DFT results

Formula & Case & Method & Remark & Activation energy relative to the separately adsorbed reactants [eV] \\
\hline
reaction Ir(cod)* + O* → Ir* + cyclo[CH(O)CH2CH2CHCHCH2CH2CH]* on Ir(211) & cod: 1,5-cyclooctadiene & RPBE//rev-vdW-DF2 & a much lower path may exist; only an estimate, as no saddle converged; further bonds break past the saddle & 3.46 \\
CH$_{3}$C(CH$_{2}$)(CH$_{3}$)NH$_{2}$ + O → CH$_{3}$C(CH)(CH$_{3}$)NH$_{2}$ + OH reaction with all species adsorbed on Mo(110) & - & RPBE//rev-vdW-DF2 & - & 1.49 \\
the reaction RuCl2(CO)3* + Zn(C2H5)* → Zn(C2H5)Cl* + RuCl(CO)3* on Ru(0001) & - & rev-vdW-DF2 & this method missed its lab check; only an estimate, as no saddle converged; a reactant or product has no intact minimum & 0.97 \\
AlH$_{3}$* + CoCl$_{2}$* → AlH$_{3}$Cl* + CoCl* on CoAl(110) (Al/Co termination) & - & r2SCAN+rVV10//rev-vdW-DF2 & the same calculation in rev-vdW-DF2 missed its lab check; the energy of spin polarization is rev-vdW-DF2's; the program warned about an electronic state; may be too high, as its change with spin is borrowed; only an estimate, as no saddle converged; the slab's lower magnetic state isn't used & 0.17 \\